r2SCAN+rVV10 run on Ru(0001) slab with an ordered (2×2) overlayer of O adatoms in threefold hcp positions (¼ monolayer), Si atom (bonded to 3 O and C) of intact adsorbed Si(nPr)(OMe)3, 0.57 nm⁻² coverage finished: minimum bond distance r_min(Si–O) = 1.62 angstrom, longest Si–O bond length = 1.67 angstrom, Si–C bond length = 1.85 angstrom, height along the surface normal, measured from the adsorbate-free slab's topmost heavy atom = 2.2 angstrom